Computed values

| formula | space group | functional | formation energy [eV/atom] | experimental value |
|---|---|---|---|---|
| cubic GeTe | F-43m | HSEsol | 0.3 | GeTe (R3m): formation enthalpy -7.8 kcal/mol (298 K) |